We ran PET-OMat-S (machine-learned potential) on Hf3NbC2Si2 in P3m1 (+4.5% uniaxial strain along [1-100]) and found that its energy relative to the unstrained structure is 18.83 meV per atom and its uniaxial stress (tension positive) is 8.567 GPa.
When Co2Ag3Al2 in C2/m (-2.4% biaxial strain in the (001) plane, other dimensions held) is calculated with EAM (force field) (remark: doubtful: it relaxed to a cell whose proportions differ from the given one's by over 8%), the energy relative to the unstrained structure is 16.62 meV per atom and the average of the two in-plane principal stresses (tension taken as positive) is -7.573 GPa.
We ran r2SCAN on LaPdSi2 in Cmcm (+2.25% biaxial strain in the (001) plane, other dimensions held) (remark: doubtful) and found that its energy relative to the unstrained structure is 14.61 meV per atom.
We ran HSE06 on Ti3Al in P63/mmc (-1% biaxial strain in the (11-20) plane) and found that its energy relative to the unstrained structure is 2.029 meV per atom and its average of the two in-plane principal stresses (tension taken as positive) is -2.028 GPa.
When SrNb2O6 in P-31m (-1.6% biaxial strain in the (0001) plane) is calculated with PBEsol, the energy relative to the unstrained structure is 7.190 meV per atom and the average of the two in-plane principal stresses (tension taken as positive) is -4.923 GPa.
When a sheet of B2NSb (+1.5% biaxial strain in its plane) is calculated with LAK, the energy relative to the unstrained structure is 4.755 meV per atom and the mean normal membrane stress (tension positive) is 1.563 N/m.
When Pb7SnS6Se2 in C2/m (-1% biaxial strain in the (100) plane) is calculated with PBEsol, the energy relative to the unstrained structure is 1.132 meV per atom and the average of the two in-plane principal stresses (tension taken as positive) is -0.691 GPa.
We ran PET-OMat-S (machine-learned potential) on La2CoAg in P21/m (+1.5% uniaxial strain along [010], other dimensions held) (remark: doubtful: it relaxed to a cell whose proportions differ from the given one's by over 8%) and found that its energy relative to the unstrained structure is 0.909 meV per atom and its uniaxial stress (tension positive) is 0.735 GPa.
We ran rev-vdW-DF2 on Sn2ZnCdTe4 in P3m1 (+1% biaxial strain in the (0001) plane) and found that its energy relative to the unstrained structure is 1.062 meV per atom and its average of the two in-plane principal stresses (tension taken as positive) is 0.531 GPa.
We ran PBEsol on Fe3Pt2Pd3 in P-4m2 (+4.5% biaxial strain in the (001) plane, other dimensions held) (remark: doubtful) and found that its energy relative to the unstrained structure is 69.88 meV per atom.
We ran SevenNet-l3i5 (machine-learned potential) on Ba2CuOsO6 in I4/m (-3% biaxial strain in the (001) plane) (remark: doubtful) and found that its energy relative to the unstrained structure is 3.513 meV per atom and its average of the two in-plane principal stresses (tension taken as positive) is -1.029 GPa.
We ran PBEsol on MoWO6 in P4mm (-2% biaxial strain in the (001) plane) and found that its energy relative to the unstrained structure is 14.91 meV per atom and its average of the two in-plane principal stresses (tension taken as positive) is -8.165 GPa.
When Sc2Ti2Ir3 in R-3m (-1.5% uniaxial strain along [1-100]) is calculated with PET-MAD-S 1.6 (machine-learned potential), the energy relative to the unstrained structure is 1.766 meV per atom and the uniaxial stress (tension positive) is -2.303 GPa.
When tetragonal PbO (+1% uniaxial strain along [100]) is calculated with rVV10, the energy relative to the unstrained structure is 0.023 meV per atom and the uniaxial stress (tension positive) is 0.032 GPa.
We ran PBEsol on H4Hg2N2BrCl in Pmm2 (+2.4% biaxial strain in the (001) plane, other dimensions held) and found that its energy relative to the unstrained structure is 3.812 meV per atom and its average of the two in-plane principal stresses (tension taken as positive) is 1.778 GPa.
We ran PET-OMat-S (machine-learned potential) on TiAlO3 in Pnma (+4.5% biaxial strain in the (001) plane) and found that its energy relative to the unstrained structure is 39.95 meV per atom and its average of the two in-plane principal stresses (tension taken as positive) is 13.94 GPa.